Simulation summary

Task: estimate the PBE result for substitutional Ge on the P site (site 2 of 2) in Na₃BP₂ [P2₁/c] (site fraction 1/8).
Answer: lattice constant a 7.067 angstrom, lattice parameter b 9.498 angstrom, c lattice constant 8.958 angstrom, avg. dopant–NN distance 1.952 angstrom and per-atom volume change ΔV/V_0 1.558 %

Q: What does PBEsol give for a neutral Hf-on-W antisite defect (next to 6 Hf and 6 W) in W₄Hf₉S [P6₃/mmc] (simulation box of 28 atoms)?
A: The density of states N(E) averaged over approximately E_F ± 0.4 eV is 0.835 states/eV per atom.

Q: What does PBE give for the BaSi₂ (112̄0) surface [P6/mmm] (6.1 Å slab)?
A: The density of states N(E) averaged over approximately E_F ± 0.2 eV is 0.459 states/eV per atom.

Q: What does PBEsol give for Ti substituting for Al (next to 4 P) in Al3P2As [P3m1] (1 in 12)?
A: The total magnetic moment per cell is 0.997 μ_B and the maximum local spin moment is 0.710 μ_B.

Task: estimate the LDA result for the (100) surface of TiO₂(B) [C2/m] (11.5 Å slab).
Answer: computed bandgap 2.82 eV
Experiment gives TiO2 (TiO2 (B), C2/m) a band gap of 3.0 eV (n-type).

Task: estimate the LDA (VWN) result for the α-Co (0001) surface (8.0 Å slab).
Answer: density of states N(E) averaged over approximately E_F ± 0.2 eV 0.871 states/eV per atom, spin polarization ratio near the Fermi energy -63.00 % and maximum local spin moment 1.748 μ_B

Task: estimate the HSE06@PBE result for a neutral O vacancy (next to 1 Ge, 1 Si and 1 Sn) in SnGe2SiO8 [Cmmm] (24-atom cell).
Answer: computed maximum gap around the Fermi energy 2.764 eV and computed energy gap between occupied and unoccupied states 2.764 eV

Task: estimate the r²SCAN result for the (010) surface of MoP2 [Cmc21] (11.1 Å film).
Answer: density of states N(E) averaged over approximately E_F ± 0.2 eV 0.220 states/eV per atom

Q: What does MACE-MPA-0 (machine-learned potential) give for substitutional Si on the In site in delafossite InCuO₂ (site fraction 1/7)?
A: The ΔE_sub is -2.03 eV.

Task: estimate the PBEsol result for the (100) surface of Ga3NAs2 [Imm2] (7.5 Å film).
Answer: conduction band minimum below the vacuum level 3.96 eV

Task: estimate the PBE+D3(BJ) result for a 2D slab of MoWTe₄ [Pm] (number of layers: 2).
Answer: density of states N(E) averaged over approximately E_F ± 0.2 eV 0.233 states/eV per atom

Task: estimate the SevenNet-l3i5 (machine-learned potential) result for LaSiGeTaO₈ [I4̄m2].
Answer: second-order elastic constant C44 6.68 GPa, highest Γ-point phonon frequency of the simulation cell 850.6 cm^-1, E_mix (ref. LaSi₂TaO₈ and LaGe₂TaO₈, both I4̄m2) 10.67 meV atom⁻¹ and ν_VRH 0.405